Calculated properties

[BEEF-vdW] Mn₆Co₅Ni (space group Immm), (001) surface plane, 6.0-Å-thick slab (remark: doubtful): spin polarization near E_F = -18.40 %
[PBEsol] NiO (space group Fm3̄m), substitutional Zn on the Ni site, substitution level 1/16 (remark: not the ground state; doubtful): spin polarization near E_F = -18.34 %
[r2SCAN] MgCo₂O₃ (space group Immm) (remark: not the ground state; doubtful): spin polarization near E_F = -98.69 %
[HISS] Nb₂Co₃Cu (space group R3̄m), neutral vacancy on the Co sublattice, 24-atom supercell: spin polarization near E_F = 8.87 %, highest spin magnetic moment among all atomic sites = 2.089 μB
[HSE06] HfNb₂TiO₈ (space group C2), neutral vacancy on the Nb sublattice, 36-atom supercell (remark: doubtful): spin polarization near E_F = 28.16 %, total spin moment m_s of the cell = 0.984 μB
[SOGGA] L12 MnPt₃ (space group Pm3̄m), substitutional Ti on the Mn site, substitution level 1/8: spin polarization near E_F = 34.46 %, total spin moment m_s of the cell = 29.38 μB, highest spin magnetic moment among all atomic sites = 3.685 μB
[HSE06] Ti2VAu (space group P42/mmc), Mn substituting for Ti, 1 in 16: spin polarization near E_F = 6.93 %, highest spin magnetic moment among all atomic sites = 3.762 μB
[HSE06] YMn₂GeSi (space group I4mm), (100) surface plane, 3.9-Å-thick slab: spin polarization near E_F = -16.94 %, highest spin magnetic moment among all atomic sites = 3.971 μB
[r²SCAN+rVV10] FePtCu2 (space group I-4m2), (100) surface, 3.7 Å film (remark: doubtful): spin polarization near E_F = -57.11 %
[r²SCAN+D3(BJ)-ATM] ScZnVO₄ (space group Imma), substitutional S on the O site (next to 2 Sc, 1 V and 1 Zn), substitution level 1/16: spin polarization near E_F = 99.96 %, total spin moment m_s of the cell = 8 μB, highest spin magnetic moment among all atomic sites = 1.663 μB
[PBEsol] Mn₃Fe₄ (space group R3m) (remark: not the ground state): spin polarization near E_F = -0.19 %, highest spin magnetic moment among all atomic sites = 0.827 μB
[PBEsol] Heusler MnCo₂Si, substitutional Ta on the Co site, substitution level 1/16 (remark: doubtful: the average over energy may be far from the value at the Fermi level itself, and can even change the other way): spin polarization near E_F = 41.10 %
[PBEsol] CaCu2O3 (space group Pmmn), Cr substituting for Ca, 1 in 8: spin polarization near E_F = 2.15 %, highest spin magnetic moment among all atomic sites = 2.103 μB
[PBEsol] CaNi₂Zn₃ (space group P6/mmm), substitutional Fe on the Ni site, substitution level 1/12: spin polarization near E_F = -7.59 %, total spin moment m_s of the cell = 1.075 μB, highest spin magnetic moment among all atomic sites = 1.739 μB
[HISS] MgMnRhPt, (110) surface slab, ≈9 Å thick, Mg → Li substitution at the outermost Mg sites: spin polarization near E_F = -15.52 %, highest spin magnetic moment among all atomic sites = 4.486 μB
[HISS] TmH₃ (space group P6₃/mmc), substitutional Sr on the Tm site, substitution level 1/6: spin polarization near E_F = 8.72 %, total spin moment m_s of the cell = 9.546 μB, highest spin magnetic moment among all atomic sites = 1.957 μB
[PBEsol+U] ZnMnAsO (space group P4mm), neutral As interstitial, 32-atom supercell: spin polarization near E_F = 13.41 %, total spin moment m_s of the cell = 1.084 μB, highest spin magnetic moment among all atomic sites = 4.511 μB
[AM05] Rh2Pt7 (space group P-31m), Ni substituting for Pt (next to 6 Pt and 6 Rh), 1 in 21: spin polarization near E_F = -2.94 %, highest spin magnetic moment among all atomic sites = 0.688 μB
[optB86b-vdW] MnRh₂Al (space group Fm3̄m), (110) surface plane, 4.2-Å-thick slab (remark: doubtful): spin polarization near E_F = 30.91 %
[PBEsol] Ta2CrC3 (space group P-3m1), Hf substituting for Cr, 1 in 8: spin polarization near E_F = 20.14 %, highest spin magnetic moment among all atomic sites = 1.648 μB
[r2SCAN] paramontroseite VO₂ (space group Pnma), substitutional Ru on the vanadium site, doped with 25% ruthenium (remark: doubtful): spin polarization near E_F = 5.63 %, total spin moment m_s of the cell = 2.999 μB
[r2SCAN] PtPdNi2 (space group R3m), (11-20) surface, 8.0 Å film: spin polarization near E_F = -65.16 %, highest spin magnetic moment among all atomic sites = 1.191 μB
[PBEsol] B2 CoFe (space group Pm-3m), Al substituting for Co, 1 in 16: spin polarization near E_F = -63.78 %, total spin moment m_s of the cell = 69.05 μB, highest spin magnetic moment among all atomic sites = 2.719 μB
[BEEF-vdW] MgCe (space group Pm3̄m) (remark: doubtful): spin polarization near E_F = 70.20 %, highest spin magnetic moment among all atomic sites = 0.828 μB; vs experimental value: ordered moment = 1.85 μB (CsCl type, for Ce, 4.2 K)